Computed values

Pb₂CdSnTe₄ in P4/mmm, tetragonal was studied in rMS-RPBEl (remark: doubtful), where its electronic DOS in a window of about ±0.4 eV centered on the Fermi energy equals 0.168 states/eV per atom. A Cu-on-In substitution (Cu_In) (11-fold site) in Pd₂In₃ in P-3m1, trigonal (on 1 of 18 sublattice sites) was studied in hybrid DFT (HSE06), where its electronic DOS in a window of about ±0.4 eV centered on the Fermi energy equals 0.278 states/eV per atom. Within DFT (PBEsol), a neutral Y vacancy (next to 3 P and 3 S) in Y8CP3S4 in R-3m (32-atom cell) is found to have an electronic DOS in a window of about ±0.4 eV centered on the Fermi energy of 0.184 states/eV per atom. Al substituting for Ga in Mg2PdGa3 in P63/mmc (1 in 18) was studied in HSE03, where its electronic DOS in a window of about ±0.4 eV centered on the Fermi energy equals 0.241 states/eV per atom. Within r²SCAN+D3(BJ), a neutral missing Hf atom (v_Hf) (next to 3 S, 1 Se and 2 Te) in Hf₄S₅Se₂Te in Cm, monoclinic (24 atoms per supercell) (remark: doubtful: the average over energy may be far from the value at the Fermi level itself, and can even change the other way) is found to have an electronic DOS in a window of about ±0.4 eV centered on the Fermi energy of 0.027 states/eV per atom. Within DFT (PBEsol), a Ta-on-vanadium substitution (Ta_V) in YV₄Fe₈ in I4/mmm, tetragonal (on 1 of 8 sublattice sites) (remark: doubtful) is found to have an electronic DOS in a window of about ±0.4 eV centered on the Fermi energy of 1.186 states/eV per atom, a spin polarization near the Fermi level of -6.01 %, a total spin magnetic moment of the cell of 15.22 Bohr magnetons and a largest single-site spin moment (m_max) of 1.334 Bohr magnetons. Within DFT (PBEsol), a neutral Pt-on-Rh antisite (4-fold site) in La2Rh3PtP4 in C222 (30-atom cell) is found to have an electronic DOS in a window of about ±0.4 eV centered on the Fermi energy of 0.458 states/eV per atom. Within hybrid DFT (HSE06), N substituting for C (next to 1 Si and 3 Ti) in WTiSi3C5 in P3m1 (1 in 20) (remark: doubtful: the cells may differ in a second way, such as a distortion that only some of them made, so their differences needn't come from the stated change) is found to have an electronic DOS in a window of about ±0.4 eV centered on the Fermi energy of 0.212 states/eV per atom.